| crystal | symmetry | system | method | remark | result |
|---|---|---|---|---|---|
| amorphous oxide with a metal composition of In:Ga:Zn = 3:1:1 | - | O atom (bonded to 2 In and 2 Zn; to 2 In, 1 Ga and 2 Zn without the defect; 2.66 Å from the defect) at an O vacancy (charge +2; the missing O was bonded to 2 In and 2 Zn; nearest metals Zn at 2.2 Å, In at 2.5 Å, Zn at 2.6 Å, In at 2.7 Å and Zn at 3.6 Å) | HSE06 on r2SCAN geometries | such values missed their lab check; a learned potential made the glass | ¹⁷O QCC (C_Q) -1.68 MHz |
| 4H-SiC | P63mc | B on C's site next to Ge on Si's site, 4H polytype, charge -1, on the C site with 4 Si at 1.89 Å and the Si site with 4 C at 1.89 to 1.90 Å, atom: B with 3 Si at 1.90 Å and 1 Ge at 1.95 Å, part of the defect | r2SCAN meta-GGA | - | ground-state partial charge on boron from Bader analysis -2.16 e |